Relaxed structures from a DFT study of As on O's site in Zn2SnO4 (P4122)

They can include metastable forms and reference structures, such as a clean host or a free molecule. Learned potentials proposed many of the starting structures, and made any amorphous part.

A periodic cell (AsO159Sn40Zn80, charge +5), relaxed in r2SCAN with forces of up to 0.11 eV/Å left:
280
Lattice="6.133 12.266 -8.6148 6.133 12.266 8.6148 12.266 -6.133 -8.6148" pbc="T T T"
Zn 16.968 6.016 -15.246
O 18.36 7.664 -14.486
O 16.819 3.205 -13.01
O 16.75 9.102 -13.013
Sn 15.279 4.576 -12.93
O 14.017 6.181 -12.911
O 16.868 6.186 -12.928
Zn 18.455 10.951 -12.924
O 13.955 9.172 -12.809
As 18.126 7.445 -12.703
Zn 15.426 7.653 -12.449
O 15.192 4.561 -10.885
O 18.465 10.588 -10.86
O 12.293 10.724 -10.858
Zn 13.637 0.001 -10.766
O 12.325 4.573 -10.841
O 15.178 10.638 -10.849
Zn 19.799 12.327 -10.805
O 12.31 1.56 -10.698
O 15.182 1.586 -10.687
Sn 13.675 3.049 -10.743
O 12.278 7.697 -10.685
Sn 13.606 9.227 -10.672
O 18.459 13.818 -10.738
O 21.331 13.855 -10.699
Zn 13.562 6.109 -10.645
O 15.05 7.691 -10.599
Zn 10.694 4.562 -9.666
Zn 16.843 4.578 -9.699
Zn 10.676 10.708 -9.698
Zn 16.826 10.68 -9.679
Zn 12.249 -4.763 -8.834
O 13.827 0.057 -8.66
O 13.84 2.93 -8.689
O 7.707 9.065 -8.696
O 13.835 12.313 -8.688
O 19.971 12.293 -8.721
O 19.973 15.18 -8.706
Zn 12.26 1.364 -8.597
Sn 15.329 1.437 -8.612
O 10.703 6.185 -8.551
O 13.84 6.18 -8.611
O 16.884 6.234 -8.625
Zn 12.262 7.494 -8.561
Sn 9.207 7.566 -8.621
Sn 15.332 7.56 -8.575
O 13.839 9.069 -8.637
O 10.698 12.322 -8.582
O 16.837 12.306 -8.59
O 7.66 12.369 -8.621
Zn 12.279 13.634 -8.639
Zn 18.393 13.631 -8.633
Sn 15.337 13.692 -8.63
Sn 21.462 13.691 -8.633
O 10.694 0.018 -8.519
O 10.695 2.903 -8.522
O 16.872 9.015 -8.543
O 10.688 9.073 -8.527
O 16.832 15.184 -8.544
Zn 18.425 7.499 -8.408
Zn 13.839 -1.56 -7.56
Zn 7.687 10.7 -7.561
Zn 19.925 16.819 -7.567
Zn 7.698 4.567 -7.545
Zn 13.814 4.557 -7.494
Zn 13.824 10.736 -7.514
Zn 19.946 10.754 -7.497
O 9.401 -4.616 -6.561
O 9.342 7.718 -6.55
O 9.464 13.831 -6.604
O 15.488 13.836 -6.56
O 21.584 13.852 -6.555
Sn 10.805 -3.045 -6.492
O 9.345 1.543 -6.531
O 12.202 1.538 -6.492
O 15.481 1.582 -6.547
Sn 10.829 3.053 -6.45
Zn 10.877 6.117 -6.454
O 6.083 7.702 -6.51
O 12.198 7.695 -6.497
O 15.486 7.712 -6.526
Sn 4.694 9.154 -6.496
Sn 10.835 9.195 -6.466
Zn 10.942 12.268 -6.497
Zn 17.008 12.274 -6.466
O 12.247 13.839 -6.535
O 18.345 13.823 -6.544
Sn 16.979 15.326 -6.474
Sn 10.917 15.366 -6.512
Zn 16.963 18.369 -6.496
Zn 10.883 0.003 -6.442
O 9.335 4.538 -6.378
O 12.197 4.551 -6.393
O 15.478 4.57 -6.38
Zn 16.986 6.138 -6.416
O 18.326 7.709 -6.433
Sn 16.954 9.221 -6.442
O 6.051 10.705 -6.373
O 9.309 10.706 -6.365
O 12.195 10.709 -6.387
O 15.47 10.698 -6.38
O 18.331 10.709 -6.413
O 15.489 16.819 -6.387
O 18.362 16.842 -6.38
O 21.624 16.833 -6.36
O 12.249 16.87 -6.419
O 9.324 -1.626 -6.338
O 12.222 -1.634 -6.349
Zn 19.831 19.943 -5.639
Zn 7.684 1.558 -5.396
Zn 13.836 1.591 -5.399
Zn 7.715 7.626 -5.416
Zn 13.81 7.695 -5.369
Zn 13.856 13.829 -5.393
Zn 19.929 13.788 -5.4
Zn 8.161 13.913 -5.306
O 4.546 3.212 -4.402
O 10.681 3.183 -4.386
O 16.826 3.217 -4.398
O 4.564 6.078 -4.38
O 10.689 6.064 -4.363
O 10.694 9.343 -4.392
O 16.816 9.365 -4.386
O 10.615 12.245 -4.362
O 16.827 12.217 -4.365
O 10.687 15.463 -4.425
O 16.831 15.468 -4.402
O 16.867 18.344 -4.377
O 10.764 18.372 -4.395
Zn 6.081 -1.352 -4.312
Sn 9.162 -1.44 -4.278
O 7.673 -0.096 -4.268
O 10.708 -0.14 -4.331
O 13.873 -0.057 -4.255
Zn 6.132 4.744 -4.316
Sn 9.194 4.681 -4.31
Sn 15.325 4.697 -4.305
Zn 12.258 4.757 -4.31
O 7.695 6.063 -4.252
O 13.829 6.074 -4.254
O 16.825 6.066 -4.348
Zn 6.167 10.605 -4.33
Sn 9.221 10.794 -4.322
Zn 12.263 10.9 -4.306
Sn 15.325 10.852 -4.305
Zn 18.386 10.903 -4.303
O 13.815 12.216 -4.252
Sn 9.284 17.025 -4.347
Zn 12.321 17.035 -4.319
Sn 15.353 16.965 -4.31
Zn 18.375 17.012 -4.299
O 13.87 18.35 -4.253
O 7.7 3.19 -4.235
O 13.844 3.207 -4.227
O 7.731 9.33 -4.232
O 13.847 9.349 -4.225
O 19.975 9.36 -4.233
O 19.959 12.21 -4.249
O 7.547 12.31 -4.193
O 7.788 15.476 -4.16
O 13.857 15.474 -4.227
O 19.922 15.459 -4.223
Zn 16.825 7.705 -3.284
Zn 10.784 13.852 -3.25
Zn 4.58 1.571 -3.248
Zn 10.694 1.559 -3.23
Zn 4.556 7.636 -3.206
Zn 10.718 7.673 -3.241
Zn 16.841 13.828 -3.238
Zn 10.727 19.981 -3.241
Zn 16.82 19.959 -3.243
O 6.227 10.742 -2.254
O 9.077 10.679 -2.262
Zn 7.506 0.019 -2.161
Sn 7.557 3.063 -2.164
Sn 13.691 3.076 -2.161
O 9.049 4.544 -2.244
O 2.923 4.567 -2.24
O 6.183 4.565 -2.224
O 12.32 4.568 -2.21
O 15.185 4.565 -2.232
Zn 7.5 6.114 -2.161
Zn 13.632 6.128 -2.177
O 18.475 7.706 -2.196
Sn 13.705 9.21 -2.163
Sn 19.844 9.219 -2.174
O 12.33 10.711 -2.219
O 15.199 10.688 -2.229
O 18.458 10.699 -2.199
Zn 13.658 12.275 -2.153
Sn 13.728 15.331 -2.153
O 12.362 16.836 -2.224
O 15.22 16.814 -2.24
O 9.183 16.908 -2.249
Zn 13.676 18.407 -2.159
Sn 13.698 21.462 -2.157
O 2.915 1.58 -2.091
O 6.184 1.562 -2.112
O 9.05 1.555 -2.089
O 6.18 7.708 -2.114
O 9.064 7.714 -2.085
O 12.335 7.708 -2.105
O 15.205 7.721 -2.085
Sn 7.573 9.16 -2.146
O 8.963 13.819 -2.073
O 12.324 13.843 -2.086
O 15.198 13.827 -2.063
Sn 7.773 15.5 -2.085
O 12.328 19.963 -2.097
O 15.195 19.985 -2.071
Zn 7.699 12.125 -2.038
Zn 16.841 4.537 -1.134
Zn 4.575 4.589 -1.096
Zn 10.692 4.559 -1.099
Zn 10.752 10.694 -1.066
Zn 16.844 10.732 -1.102
Zn 10.824 16.879 -1.04
O 1.538 2.891 -0.071
O 7.716 2.921 -0.097
O 7.687 6.199 -0.077
Zn 12.232 7.49 -0.061
O 7.713 9.079 -0.098
O 13.885 9.062 -0.078
O 7.668 12.344 -0.063
O 13.828 12.316 -0.052
O 7.637 15.145 -0.095
O 13.846 15.18 -0.082
O 13.844 18.455 -0.055
Sn 3.082 1.435 -0.045
O 4.562 6.2 0.046
O 10.683 6.176 0.029
O 13.842 6.19 -0.044
O 16.866 6.203 0.016
Zn 6.126 7.511 -0.004
Sn 9.192 7.555 -0.015
Sn 15.327 7.555 -0.049
O 10.687 12.321 0.039
Zn 12.277 13.644 0.003
Sn 9.213 13.691 0.041
Sn 15.335 13.684 0.008
Zn 12.287 19.767 -0.011
O 4.556 2.938 0.052
O 16.916 8.988 0.104
O 4.551 9.076 0.067
O 10.672 9.063 0.06
O 10.645 15.203 0.067
O 10.713 18.478 0.073
O 10.678 21.339 0.074
Zn 7.729 4.576 1.045
Zn 7.67 10.674 1.109
Zn 13.799 10.715 1.065
O 12.123 7.684 2
Zn 4.794 6.162 2.126
O 6.087 7.731 2.076
O 9.32 7.717 2.05
Sn 4.7 9.214 2.144
Sn 10.785 9.212 2.125
O 12.193 13.825 2.085
O 9.319 13.853 2.075
Zn 10.896 18.39 2.15
O 3.214 4.525 2.22
O 6.057 10.73 2.195
O 9.325 10.71 2.221
O 12.208 10.672 2.221
Zn 10.893 12.267 2.161
Sn 10.832 15.337 2.152
O 9.331 16.823 2.222
O 12.204 16.828 2.191
Zn 7.688 7.689 3.226
Zn 7.701 13.829 3.283
O 10.697 9.345 4.203
O 10.673 12.219 4.237
Sn 9.188 10.828 4.3
Zn 6.126 10.884 4.307
O 7.692 12.195 4.349
Sn 9.197 16.974 4.297
O 7.71 9.338 4.385
O 6.205 10.711 6.41
O 9.049 10.699 6.374
Zn 7.533 12.261 6.42

A periodic cell (AsO159Sn40Zn80, charge +5), relaxed in r2SCAN:
280
Lattice="6.133 12.266 -8.6148 6.133 12.266 8.6148 12.266 -6.133 -8.6148" pbc="T T T"
Zn 16.958 6.007 -15.238
O 18.344 7.661 -14.457
O 16.799 3.171 -13.011
O 16.702 9.226 -13.015
Sn 15.28 4.575 -12.927
O 16.883 6.135 -12.926
O 14.039 6.19 -12.888
Zn 18.432 10.94 -12.921
O 13.932 9.187 -12.807
As 18.23 7.291 -12.671
Zn 15.516 7.701 -12.453
O 15.201 4.547 -10.884
O 18.462 10.595 -10.85
O 12.29 10.725 -10.857
Zn 13.634 -0.002 -10.766
O 12.331 4.577 -10.843
O 15.166 10.657 -10.847
Zn 19.787 12.322 -10.809
O 12.31 1.56 -10.701
O 15.177 1.579 -10.683
Sn 13.675 3.049 -10.742
Zn 13.575 6.121 -10.674
O 12.279 7.7 -10.686
Sn 13.61 9.23 -10.684
O 18.456 13.821 -10.736
O 21.328 13.85 -10.704
O 15.061 7.696 -10.615
Zn 10.696 4.564 -9.674
Zn 16.841 4.573 -9.697
Zn 10.679 10.708 -9.702
Zn 16.813 10.682 -9.681
Zn 12.245 -4.762 -8.818
O 13.826 0.056 -8.662
O 13.842 2.929 -8.688
O 7.706 9.064 -8.695
O 13.834 12.316 -8.682
O 19.967 12.289 -8.724
O 19.973 15.178 -8.707
Zn 12.258 1.366 -8.602
Sn 15.328 1.435 -8.61
O 10.703 6.185 -8.555
O 13.847 6.178 -8.627
O 16.889 6.234 -8.633
Zn 12.267 7.488 -8.572
Sn 9.208 7.565 -8.624
Sn 15.334 7.561 -8.588
O 13.842 9.068 -8.644
O 10.699 12.318 -8.579
O 16.835 12.306 -8.586
O 7.659 12.368 -8.613
Zn 12.28 13.633 -8.637
Zn 18.391 13.631 -8.634
Sn 15.338 13.693 -8.63
Sn 21.458 13.684 -8.64
O 10.694 0.024 -8.529
O 10.693 2.907 -8.53
O 16.872 9.016 -8.543
O 10.686 9.074 -8.53
O 16.832 15.186 -8.542
Zn 18.423 7.503 -8.403
Zn 13.831 -1.558 -7.564
Zn 7.682 10.698 -7.558
Zn 19.922 16.817 -7.568
Zn 7.697 4.565 -7.55
Zn 13.815 4.56 -7.5
Zn 13.825 10.734 -7.517
Zn 19.94 10.757 -7.495
O 9.343 7.716 -6.552
O 9.467 13.82 -6.61
O 15.487 13.838 -6.559
O 21.579 13.841 -6.561
O 9.401 -4.618 -6.539
Sn 10.788 -3.033 -6.463
O 12.202 1.541 -6.501
O 9.34 1.553 -6.54
O 15.481 1.578 -6.545
Sn 10.829 3.055 -6.458
Zn 10.878 6.114 -6.459
O 6.079 7.697 -6.511
O 12.206 7.69 -6.505
O 15.487 7.708 -6.535
Sn 4.682 9.145 -6.501
Sn 10.843 9.186 -6.474
Zn 10.935 12.265 -6.494
Zn 17.004 12.273 -6.466
O 12.242 13.833 -6.53
O 18.344 13.821 -6.543
Sn 16.981 15.326 -6.473
Sn 10.92 15.364 -6.511
Zn 16.969 18.371 -6.492
O 9.313 -1.593 -6.365
O 12.226 -1.635 -6.357
Zn 10.882 0.004 -6.449
O 9.334 4.541 -6.382
O 12.199 4.552 -6.398
O 15.477 4.569 -6.383
Zn 16.98 6.138 -6.417
O 18.323 7.708 -6.431
Sn 16.951 9.22 -6.442
O 6.048 10.691 -6.364
O 9.305 10.697 -6.357
O 12.192 10.707 -6.388
O 15.467 10.695 -6.378
O 18.328 10.708 -6.411
O 15.492 16.82 -6.387
O 18.365 16.841 -6.377
O 21.618 16.824 -6.358
O 12.248 16.87 -6.421
Zn 19.825 19.947 -5.589
Zn 7.686 1.56 -5.4
Zn 13.83 1.584 -5.399
Zn 7.714 7.61 -5.426
Zn 13.818 7.69 -5.375
Zn 13.856 13.827 -5.394
Zn 19.926 13.787 -5.399
Zn 8.1 14.033 -5.413
O 4.545 3.207 -4.402
O 10.684 3.188 -4.392
O 16.825 3.215 -4.399
O 4.564 6.066 -4.381
O 10.691 6.061 -4.367
O 10.709 9.323 -4.395
O 16.815 9.361 -4.384
O 10.602 12.233 -4.357
O 16.827 12.215 -4.364
O 10.68 15.46 -4.425
O 16.83 15.467 -4.401
O 16.87 18.343 -4.375
O 10.762 18.37 -4.396
Zn 6.089 -1.356 -4.314
Sn 9.165 -1.425 -4.289
O 7.669 -0.086 -4.269
O 10.707 -0.111 -4.343
O 13.863 -0.062 -4.256
Zn 6.132 4.734 -4.315
Sn 9.195 4.679 -4.312
Sn 15.325 4.696 -4.307
Zn 12.261 4.754 -4.313
O 7.694 6.06 -4.251
O 13.83 6.074 -4.253
O 16.823 6.066 -4.348
Zn 6.147 10.519 -4.326
Sn 9.245 10.76 -4.319
Sn 15.328 10.85 -4.302
Zn 12.273 10.892 -4.311
Zn 18.386 10.901 -4.302
O 13.815 12.213 -4.252
Sn 9.279 17.028 -4.344
Zn 12.319 17.034 -4.32
Sn 15.354 16.965 -4.31
Zn 18.377 17.009 -4.298
O 13.869 18.35 -4.255
O 7.701 3.19 -4.234
O 13.845 3.205 -4.228
O 7.744 9.319 -4.226
O 13.851 9.344 -4.225
O 19.972 9.357 -4.23
O 19.96 12.207 -4.248
O 7.482 12.337 -4.206
O 7.777 15.488 -4.158
O 13.855 15.474 -4.232
O 19.92 15.458 -4.222
Zn 16.824 7.702 -3.278
Zn 10.763 13.847 -3.252
Zn 4.582 1.567 -3.248
Zn 10.696 1.563 -3.237
Zn 4.546 7.609 -3.192
Zn 10.73 7.654 -3.236
Zn 16.84 13.828 -3.238
Zn 10.726 19.98 -3.242
Zn 16.822 19.96 -3.241
O 6.233 10.734 -2.257
O 9.075 10.68 -2.267
Zn 7.508 0.016 -2.159
Sn 7.559 3.061 -2.163
Sn 13.69 3.074 -2.161
O 9.05 4.545 -2.245
O 2.922 4.562 -2.239
O 6.183 4.563 -2.222
O 12.322 4.568 -2.211
O 15.184 4.562 -2.234
Zn 7.501 6.108 -2.159
Zn 13.638 6.126 -2.17
O 18.471 7.704 -2.184
Sn 13.708 9.206 -2.16
Sn 19.84 9.215 -2.171
O 12.328 10.704 -2.224
O 15.2 10.685 -2.227
O 18.456 10.695 -2.195
Zn 13.652 12.273 -2.155
Sn 13.722 15.329 -2.16
O 12.359 16.837 -2.229
O 15.217 16.813 -2.243
O 9.179 16.896 -2.249
Zn 13.676 18.406 -2.16
Sn 13.695 21.462 -2.158
O 2.913 1.576 -2.095
O 6.184 1.561 -2.11
O 9.052 1.56 -2.087
O 6.181 7.704 -2.113
O 9.071 7.712 -2.082
O 12.34 7.703 -2.099
O 15.21 7.718 -2.073
Sn 7.579 9.148 -2.136
O 8.935 13.803 -2.074
O 12.313 13.843 -2.095
O 15.193 13.827 -2.07
Sn 7.757 15.497 -2.085
O 12.327 19.962 -2.098
O 15.193 19.986 -2.073
Zn 7.698 12.103 -1.994
Zn 16.835 4.539 -1.131
Zn 4.574 4.586 -1.095
Zn 10.695 4.558 -1.099
Zn 10.76 10.692 -1.062
Zn 16.842 10.726 -1.094
Zn 10.82 16.874 -1.046
Sn 3.086 1.43 -0.053
O 1.542 2.885 -0.067
O 7.716 2.922 -0.093
O 7.69 6.2 -0.076
O 7.719 9.08 -0.094
O 13.883 9.062 -0.076
O 13.822 12.32 -0.062
O 7.634 15.143 -0.093
O 13.841 15.18 -0.09
O 13.843 18.455 -0.056
O 4.562 6.197 0.047
O 10.69 6.176 0.032
O 13.847 6.189 -0.04
O 16.864 6.2 0.027
Zn 6.128 7.508 0
Zn 12.242 7.491 -0.05
Sn 9.199 7.552 -0.01
Sn 15.327 7.559 -0.032
O 7.668 12.341 -0.037
O 10.682 12.322 0.034
Zn 12.274 13.646 -0.002
Sn 9.21 13.694 0.044
Sn 15.333 13.685 0.002
Zn 12.285 19.765 -0.013
O 4.558 2.935 0.053
O 16.915 8.986 0.126
O 4.554 9.072 0.067
O 10.675 9.063 0.062
O 10.643 15.201 0.064
O 10.712 18.473 0.069
O 10.674 21.333 0.07
Zn 7.732 4.576 1.047
Zn 7.673 10.672 1.125
Zn 13.799 10.721 1.064
O 12.133 7.684 2.01
Zn 4.793 6.161 2.128
O 6.088 7.73 2.078
O 9.324 7.716 2.054
Sn 4.699 9.212 2.145
Sn 10.791 9.211 2.129
O 12.193 13.825 2.08
O 9.319 13.851 2.077
Zn 10.891 18.382 2.146
O 3.206 4.512 2.222
O 6.053 10.73 2.196
O 9.328 10.708 2.225
O 12.204 10.675 2.216
Zn 10.894 12.267 2.162
Sn 10.832 15.335 2.151
O 9.329 16.818 2.221
O 12.204 16.825 2.189
Zn 7.689 7.69 3.227
Zn 7.699 13.827 3.284
O 10.695 9.344 4.205
O 10.675 12.216 4.238
Sn 9.189 10.829 4.304
Zn 6.124 10.885 4.307
Sn 9.194 16.967 4.297
O 7.709 9.339 4.386
O 7.691 12.194 4.351
O 6.199 10.709 6.412
O 9.045 10.7 6.378
Zn 7.524 12.259 6.423

A periodic cell (AsO63Sn16Zn32, charge +5), relaxed in r2SCAN with forces of up to 0.24 eV/Å left:
112
Lattice="6.133 6.133 -8.6148 6.133 -6.133 -8.6148 -6.133 6.133 -8.6148" pbc="T T T"
Zn 4.83 6.097 -23.853
O 6.111 4.601 -23.568
O 4.624 3.261 -21.578
Sn 3.077 4.622 -21.492
Zn 6.242 4.688 -21.527
Zn 3.348 7.772 -21.543
O 7.76 3.197 -21.434
O 4.577 6.198 -20.978
As 4.96 7.16 -19.501
Sn 7.606 3.041 -19.361
O 2.917 4.531 -19.446
O 6.28 4.61 -19.427
O 2.921 1.576 -19.302
O 6.191 1.581 -19.317
O 9.056 1.564 -19.271
O 3.249 7.765 -19.332
Zn 4.615 4.316 -18.423
O 4.711 6.337 -17.877
O 7.701 0.053 -17.262
Zn 6.092 1.329 -17.275
O 1.56 2.925 -17.297
O 7.715 2.929 -17.284
O 1.673 6.212 -17.316
O 1.653 9.074 -17.342
O 4.527 0.02 -17.177
O 10.695 0.087 -17.199
Sn 3.031 1.401 -17.221
Sn 9.183 1.441 -17.203
O 4.516 2.899 -17.155
Zn 0.041 7.52 -17.221
Sn 3.076 7.616 -17.138
Zn 1.591 4.569 -16.164
Zn 7.699 4.56 -16.132
O 3.161 1.6 -15.154
O 5.943 1.566 -15.231
Zn 4.678 -0.008 -15.088
O -0.094 1.54 -15.082
O 9.351 1.562 -15.057
Sn -1.374 3.128 -15.124
Sn 4.636 3.108 -15.104
O 6.034 4.613 -15.056
O 3.301 7.648 -15.131
O 0.01 7.729 -15.141
O 3.218 -1.596 -14.982
O 6.115 -1.536 -14.972
O 0.007 4.591 -15.007
O 3.23 4.646 -14.999
Zn -1.296 6.154 -15.046
Sn -1.374 9.209 -15.049
O 9.438 -1.483 -14.919
Zn 4.781 6.189 -14.836
Zn 7.428 1.503 -14.162
Zn 1.54 1.54 -13.971
Zn 1.573 7.669 -13.942
O -1.595 3.213 -13.058
O 4.575 -2.921 -12.983
O 4.608 -0.045 -12.966
O 4.579 3.226 -13.02
Sn -3.033 4.748 -12.951
O -1.518 6.085 -12.969
Sn 3.107 -1.43 -12.907
Zn 6.136 -1.391 -12.893
Zn 0.018 4.719 -12.888
Sn 3.072 4.71 -12.914
Zn 6.117 4.764 -12.917
O 4.562 6.08 -12.876
O 7.703 -2.907 -12.83
O 1.587 -0.048 -12.767
O 7.909 0.075 -12.834
O 7.852 3.06 -12.83
O 1.601 3.175 -12.763
O 1.563 6.055 -12.831
Zn 4.633 1.585 -11.868
Zn -1.556 7.672 -11.818
O -3.19 4.544 -10.874
O 6.195 4.586 -10.858
O 2.993 -1.61 -10.831
O 6.203 -1.559 -10.835
Sn 7.56 3.143 -10.763
O 0.079 4.469 -10.785
O 2.996 4.612 -10.829
Zn 1.389 6.163 -10.767
O 6.192 -4.569 -10.71
Sn 7.55 -3.086 -10.741
Zn 1.657 -0.105 -10.69
Zn 7.486 -0.053 -10.726
O 2.915 1.577 -10.653
O 6.293 1.571 -10.715
Sn 1.599 3.172 -10.707
Zn 4.613 -1.566 -9.66
Zn -1.562 4.561 -9.69
Zn 4.628 4.609 -9.683
O 1.583 0.103 -8.673
O 1.575 2.902 -8.673
O -4.605 6.176 -8.677
Zn 6.134 -4.729 -8.628
O 4.625 0.072 -8.55
Sn 3.144 1.44 -8.56
O 4.552 -3.218 -8.528
O -1.475 2.846 -8.502
O 4.588 2.958 -8.509
Zn 0.166 1.42 -8.317
Zn -4.554 4.609 -7.525
Zn 1.592 4.626 -7.481
O 3.24 1.628 -6.505
O 3.229 -1.541 -6.403
O -0.042 1.56 -6.398
Sn -1.392 3.101 -6.413
Zn 1.627 1.552 -5.307
O 1.556 -0.098 -4.26
Zn -1.569 1.587 -3.174
Zn 1.386 0.025 -2.162

A periodic cell (AsO63Sn16Zn32, charge +7), relaxed in HSE06 with forces of up to 0.11 eV/Å left:
112
Lattice="6.133 6.133 -8.6148 6.133 -6.133 -8.6148 -6.133 6.133 -8.6148" pbc="T T T"
O 6.038 4.598 -23.589
O 4.561 3.251 -21.61
Zn 6.133 4.582 -21.507
O 7.708 3.24 -21.435
O 4.874 6.378 -21.417
Zn 3.378 7.646 -20.957
O 2.953 4.592 -19.506
O 6.189 1.581 -19.357
Sn 7.547 3.057 -19.354
O 6.255 4.628 -19.433
O 2.914 1.62 -19.323
O 9.033 1.594 -19.342
O 2.841 7.719 -19.151
Zn 4.586 4.633 -18.304
O 1.544 0.1 -17.298
O 10.722 0.089 -17.29
Zn 6.105 1.38 -17.265
Sn 9.189 1.424 -17.308
Sn 3.058 1.462 -17.277
O 1.546 2.935 -17.331
O 7.742 2.936 -17.309
O 4.549 0.079 -17.236
O 4.549 2.972 -17.178
O 1.597 6.207 -17.182
O 4.623 6.258 -17.164
Zn 0.034 7.5 -17.157
O 1.59 9.106 -17.239
Sn 3.078 7.595 -17.141
Zn 7.66 4.536 -16.096
Zn 1.556 4.55 -16.132
Zn 10.813 -0.12 -15.332
O 3.285 1.584 -15.257
Zn 4.725 -0.007 -15.188
O 9.405 1.543 -15.238
O 6.033 1.583 -15.169
Sn 4.691 3.097 -15.141
Zn 4.752 6.16 -15.074
O -0.067 7.702 -15.081
O 3.238 7.746 -15.098
Sn -1.412 9.193 -15.078
O 9.366 -1.542 -14.958
O -0.076 4.495 -14.96
O 3.212 4.575 -14.965
Zn -1.333 6.132 -15.03
O 3.203 -1.549 -14.929
O 6.063 -1.492 -14.926
O -0.059 1.515 -14.934
O 6.073 4.539 -14.887
Zn 7.644 1.581 -14.205
Zn 1.57 7.675 -14.01
Zn 2.758 1.475 -13.44
As -0.023 1.434 -13.219
O -1.316 2.766 -13.07
O 4.611 -2.888 -12.983
O 4.171 3.011 -13.032
O 4.603 6.134 -12.968
Sn 3.116 -1.557 -12.898
Sn 9.164 -1.532 -12.929
Zn 6.15 -1.339 -12.906
O 4.281 0.084 -12.921
O 7.981 0.089 -12.88
O 1.27 0.217 -12.851
Zn -0.009 4.734 -12.907
Sn 3.159 4.821 -12.949
Zn 6.162 4.923 -12.914
O -1.55 5.991 -12.936
O 1.554 5.983 -12.87
O 7.679 -2.882 -12.834
O 8.026 3.026 -12.769
O 1.172 2.664 -12.637
Zn -1.581 7.672 -11.818
Zn 4.661 1.573 -11.636
O 2.934 -1.575 -10.869
O 6.223 -1.49 -10.888
O 2.978 4.537 -10.931
O 6.203 4.545 -10.936
O -3.187 4.553 -10.856
O 6.23 -4.527 -10.786
Sn 7.575 -3.028 -10.765
O 0.078 4.461 -10.839
Zn 1.325 6.169 -10.797
Sn 7.576 3.106 -10.663
Zn 1.547 -0.152 -10.563
Zn 7.555 -0.006 -10.62
O 2.77 1.54 -10.606
O 6.227 1.589 -10.624
Sn 1.565 3.193 -10.604
Zn 4.637 -1.523 -9.703
Zn -1.573 4.557 -9.664
Zn 4.653 4.555 -9.714
Zn 6.135 -4.736 -8.786
O 1.574 6.179 -8.713
O 4.604 -3.237 -8.589
O 1.546 0.08 -8.58
O 1.513 2.89 -8.631
O 4.556 0.053 -8.522
Sn 3.078 1.416 -8.507
O -1.516 2.92 -8.486
O 4.5 2.942 -8.518
Zn 0.037 1.384 -8.364
Zn -4.578 4.643 -7.508
Zn 1.523 4.65 -7.481
Sn 4.645 -3.028 -6.591
O 3.229 1.599 -6.483
O -0.068 1.6 -6.4
Sn -1.417 3.1 -6.431
O 3.201 -1.63 -6.29
Zn 1.569 1.6 -5.342
Sn 3.019 -1.37 -4.27
O 1.588 -0.021 -4.234
Zn -1.539 1.611 -3.209
Zn 1.412 0.035 -2.14

A periodic cell (AsO63Sn16Zn32, charge +5), relaxed in HSE06:
112
Lattice="6.133 6.133 -8.6148 6.133 -6.133 -8.6148 -6.133 6.133 -8.6148" pbc="T T T"
Zn 4.7 6.04 -23.807
O 6.046 4.588 -23.572
O 4.572 3.241 -21.592
Zn 6.224 4.566 -21.531
O 4.561 6.259 -21.51
O 7.765 3.203 -21.419
Zn 3.056 7.606 -21.009
O 2.934 4.588 -19.491
Sn 7.602 3.062 -19.359
O 6.266 4.614 -19.447
O 2.916 1.595 -19.316
O 6.228 1.576 -19.346
O 9.089 1.594 -19.291
O 2.774 7.707 -19.154
Zn 4.607 4.622 -18.319
Sn 3.071 1.446 -17.265
Zn 6.102 1.35 -17.299
Sn 9.208 1.431 -17.26
O 1.544 2.91 -17.309
O 7.777 2.942 -17.308
O 1.535 0.115 -17.247
O 4.542 0.056 -17.231
O 10.747 0.104 -17.163
O 4.532 2.958 -17.188
O 1.575 6.204 -17.168
O 4.62 6.255 -17.197
Sn 3.077 7.577 -17.151
O 1.572 9.084 -17.212
Zn 0.011 7.503 -17.136
Zn 1.561 4.548 -16.119
Zn 7.682 4.574 -16.145
O 6.012 1.577 -15.254
O 3.284 1.593 -15.219
O 9.393 1.553 -15.185
Zn 4.732 -0.012 -15.126
Sn -1.473 3.095 -15.12
Sn 4.711 3.119 -15.142
Zn 4.76 6.156 -15.052
O -0.078 7.693 -15.053
O 3.242 7.735 -15.121
Sn -1.426 9.184 -15.051
O 3.218 -1.554 -14.96
O 6.082 -1.536 -14.989
O 3.213 4.558 -14.988
O 6.096 4.574 -15.004
Zn -1.378 6.132 -15.013
O 9.362 -1.562 -14.947
O -0.075 4.497 -14.926
O -0.068 1.564 -14.461
Zn 7.572 1.564 -14.263
Zn 1.596 7.695 -13.989
Zn 2.002 1.543 -13.862
O 4.584 -2.894 -13.001
O 4.564 -0.029 -12.971
O -1.631 2.881 -12.975
O 4.576 3.208 -13.047
O 4.584 6.093 -12.987
Sn 9.173 -1.521 -12.912
Sn 3.12 -1.45 -12.903
Zn 6.129 -1.345 -12.904
O 7.855 0.037 -12.92
Sn 3.129 4.73 -12.944
Zn 0.074 4.837 -12.9
Zn 6.103 4.777 -12.912
O -1.568 5.98 -12.914
O 7.692 -2.903 -12.825
O 1.59 -0.062 -12.79
O 7.857 3.044 -12.77
O 1.678 3.189 -12.752
O 1.617 6.069 -12.847
As -0.432 1.503 -12.705
Zn 4.642 1.582 -11.856
Zn -1.552 7.667 -11.811
O 6.225 -4.536 -10.793
Sn 7.583 -3.042 -10.76
O 2.995 -1.607 -10.834
O 6.224 -1.54 -10.828
O 0.098 4.443 -10.848
O -3.214 4.519 -10.837
O 3.042 4.636 -10.849
O 6.204 4.601 -10.833
Zn 1.422 6.178 -10.788
Zn 1.61 -0.128 -10.674
Sn 1.657 3.217 -10.692
Zn 7.451 -0.012 -10.586
O 2.86 1.569 -10.644
O 6.154 1.594 -10.631
Sn 7.5 3.109 -10.624
Zn 4.63 -1.542 -9.672
Zn -1.549 4.535 -9.681
Zn 4.645 4.59 -9.65
Zn 6.125 -4.745 -8.814
O 1.559 0.097 -8.665
O 1.534 2.89 -8.701
O 1.597 6.185 -8.686
Sn 3.09 1.429 -8.551
O 4.651 -3.257 -8.501
O 4.553 0.044 -8.494
O -1.526 2.899 -8.51
O 4.52 2.946 -8.487
Zn 0.042 1.387 -8.403
Zn -4.565 4.624 -7.492
Zn 1.536 4.604 -7.508
O 3.207 1.588 -6.502
O -0.06 1.598 -6.43
Sn -1.423 3.098 -6.436
O 3.202 -1.631 -6.285
Zn 1.552 1.555 -5.33
Sn 3.015 -1.426 -4.25
O 1.55 -0.093 -4.244
Zn -1.548 1.582 -3.268
Zn 1.407 0.027 -2.162
